* SnGeO4 (I-4m2), +1% biaxial strain in the (001) plane: r2SCAN0 theoretical band gap 4.25 eV
* HgInPS (R3m): TM volume 25.6 Å³ per atom
* CuGaC4N4 (P-43m), +0.75% uniaxial strain along [111]: DFT (r2SCAN) lowest optical phonon at the zone centre (negative if imaginary) 62.57 cm⁻¹, mean electronic relative permittivity 2.783, long-wavelength refractive index (mean over directions) 1.668, birefringence (extraordinary less ordinary index) 0.007
* ordered MgHf0.5Ti0.5N2 (P2/m), +0.5% uniaxial deformation along [001]: hybrid DFT (HSE06) longest distance from Mg to its first shell of neighbours 2.273 Å, mean transverse strain -0.086 %
* Mo8SiGe3 (P422): hybrid DFT (HSE06) (remark: without LO-TO splitting) highest zone-center phonon 424 cm⁻¹
* CsNS3 (R3m): PET-MAD-S 1.6 (machine-learned potential) volume 29.3 Å³ per atom
* H2AlCl5 (P1): HSE06+D3 lowest optical phonon at the zone centre (negative if imaginary) 36.64 cm⁻¹
* TaRhRu (P63/mmc): PET-OMat-S (machine-learned potential) shear modulus (Hill average) 76.74 GPa, Young's modulus (Hill average) 208.5 GPa, elastic constant C11 396.4 GPa, elastic constant C12 232.8 GPa, elastic constant C13 114.8 GPa, elastic constant C33 493.2 GPa
* Ge4As7N (R3): DFT (PBEsol) lowest optical phonon at the zone centre (negative if imaginary) 42.45 cm⁻¹
* Zr2Sn3S7Se3 (P3m1): r2SCAN+D3(BJ) volume 23.7 Å³ per atom
* Co2PtPdSi2 (P4mm), +0.75% uniaxial strain along [110]: DFT (PBEsol) density of states within about 0.2 eV of the Fermi level 0.766 states/eV per atom, energy relative to the unstrained cell 0.560 meV/atom, uniaxial stress, positive in tension 1.798 GPa
* Sc2TiRu3Si3 (Amm2): LAK density of states within about 0.2 eV of the Fermi level 0.318 states/eV per atom
* ordered Ti0.2Hf0.8 (R-3m): MACE-MPA-0 (machine-learned potential) volume 21.7 Å³ per atom
* boron nitride (BN) (Fmm2), sheared by +3% between the [100] and [010] axes: r2SCAN+rVV10 mean distance to the nearest neighbour 1.443 Å, shortest distance from N to its first shell of neighbours 1.443 Å, longest distance from N to its first shell of neighbours 1.444 Å
* Mg2LaPt2 (I4/mmm): DFT (PBEsol) resistivity times mean free path, ρλ (in the basal plane) 16.58 10⁻¹⁶ Ω m², resistivity times mean free path, ρλ (along c) 11.57 10⁻¹⁶ Ω m², Poisson's ratio (Hill average) 0.388, longitudinal speed of sound in a polycrystal 3.629 km/s, transverse speed of sound in a polycrystal 1.553 km/s, elastic Debye temperature 190.4 K
* AgInSb (Fmmm): SG4 formation energy 0.02 eV per atom